r2SCAN meta-GGA gives C on O's site near the interface of amorphous SiO2 on β-Ga2O3(-201) (3.2 Å into β-Ga2O3 from interface 1) (remark: one site in one model; a metastable level in HSE06; includes a wider rearrangement of the stack; an unsure charge correction; its depth differs with its charge; the same calculation in HSE06 missed its lab check) a transition level above valence band of β-Ga2O3 (+6/+5) of 2.70 eV. HSE06 hybrid DFT predicts that an O vacancy with added 2 F near the interface of amorphous Al2O3 on β-Ga2O3(-201) (1.1 Å into the β-Ga2O3 from interface 1) (remark: one site in one model; includes a wider rearrangement of the stack; involves a charge at which the stack's own anions bond to each other; this method missed its lab check) has a transition level above valence band of β-Ga2O3 (+2/0) of 2.15 eV.